Computed values

tetragonal Cs₂ThBr₅I (space group I4mm, tetragonal), +0.8% strain applied along the [100] axis | PET-MAD-S 1.6 (machine-learned potential) (remark: without LO-TO splitting) | top optical phonon 179 cm⁻¹
hexagonal RuAl₅ (space group P-62m, hexagonal) | MACE-MPA-0 (machine-learned potential) (remark: without LO-TO splitting) | top optical phonon 394 cm⁻¹
tetragonal LaFe₂C₂ (space group I4/mmm, tetragonal), under biaxial strain of +3% in the (001) plane | MACE-MPA-0 (machine-learned potential) (remark: without LO-TO splitting) | top optical phonon 560 cm⁻¹
Ca2Ag8ZnHg (space group P-6m2) | DFT (r2SCAN) (remark: without LO-TO splitting) | top optical phonon 223 cm⁻¹
rhombohedral ScAgSeTe (space group R-3m, rhombohedral), P = 1.5 GPa | DFT (r2SCAN) (remark: without LO-TO splitting) | top optical phonon 228 cm⁻¹
SrMgZnN2 (space group I4mm) | DFT-PBEsol (remark: without LO-TO splitting) | top optical phonon 729 cm⁻¹
PtAsO2F6 (space group Cmmm) | HSE06+D3(BJ) (remark: without LO-TO splitting) | top optical phonon 1125 cm⁻¹
tetragonal BaTa₂O₆ (space group P4/mmm, tetragonal), constrained to the SrTa₂O₆ lattice | hybrid DFT (HSE06) (remark: without LO-TO splitting) | top optical phonon 954 cm⁻¹
tetragonal Ba₂Sr₂As₂O (space group I4/mmm, tetragonal) | DFT-PBEsol (remark: without LO-TO splitting) | top optical phonon 317 cm⁻¹
Y4Te3S4 (space group C2/m) | DFT (LDA) (remark: without LO-TO splitting) | top optical phonon 336 cm⁻¹
hexagonal LuAlCO (space group P6₃mc, hexagonal) | PET-MAD-S 1.6 (machine-learned potential) (remark: without LO-TO splitting) | top optical phonon 748 cm⁻¹
Hf3Mg2 (space group R-3m) | DFT-PBEsol (remark: without LO-TO splitting) | top optical phonon 303 cm⁻¹
orthorhombic SnHfSi₂O₈ (space group Cmmm, orthorhombic) | DFT-PBEsol (remark: without LO-TO splitting) | top optical phonon 851 cm⁻¹
SiGe3 (space group R3m), -1.5% biaxial strain in the (0001) plane | Tersoff (force field) (remark: without LO-TO splitting) | top optical phonon 448 cm⁻¹
monoclinic SnGeSe₄ (space group C2, monoclinic), -2% strain applied along the [100] axis | DFT (r2SCAN) (remark: without LO-TO splitting) | top optical phonon 282 cm⁻¹
tetragonal SrPdGa₃ (space group I4mm, tetragonal) | DFT-PBEsol (remark: without LO-TO splitting) | top optical phonon 202 cm⁻¹